First-principles data

- surface step CHCCHCHCHCHO* + O* → CHCCHCCHCHO* + OH* on the (0001) face of ruthenium: r2SCAN+rVV10//rev-vdW-DF2 (remark: not checked against measurements) reaction energy with each species adsorbed separately 0.40 eV
- silicon-I, platinum–aluminum complex (Pt_Si–Al_Si), charge -1, atom: Si with 3 Si at 2.31 to 2.36 Å and 1 Pt at 2.33 Å, 2.3 Å from the defect: r2SCAN ΔSCF (remark: such values missed their lab check; the ground state's spin is unsure; one k-point can split like atoms by about 0.3 eV; the frozen core may make Si's shifts 10 to 20% too large) Si 2p core-electron binding energy shift (ΔCEBE) relative to the pristine lattice -0.88 eV, initial-state Si 2p binding-energy shift with respect to the pristine crystal -0.84 eV, final-state term of the Si 2p CLS (referenced to the defect-free bulk) -0.04 eV
- bare molybdenum(110), reaction [C6H5N]H* + MoCp2H2 → [C6H5N]MoH(C5H5)2* + H2 (MoCp2H2 = bis(cyclopentadienyl)dihydridomolybdenum) at a full inhibitor layer of aniline (bound by aniline → C6H6N* + ½ H2; 2.6 per nm²), supercell area 1.54 nm², p_gas = 10 Pa: transition-state theory on rev-vdW-DF2//r2SCAN+rVV10 (remark: not checked against measurements; from a constrained structure, not a true saddle; with estimated vibrations) common logarithm of the forward reaction rate coefficient (per second, from the adsorbed state) at 250 °C -18.4
- (0001) plane of graphite, one impact of a neutral 42 eV Ar atom, incident along the normal, aimed at a point 0.1 Å from the middle of the widest gap between the top atoms, on a line that passes 1.32 Å from C at the top and 1.36 Å from C at the top, slab at 0 K, at the moment of the greatest force on the projectile: r2SCAN+rVV10 on r2SCAN geometries (remark: not checked against measurements; one trajectory, not a mean) potential energy relative to the slab at rest and the projectile at infinity 21.05 eV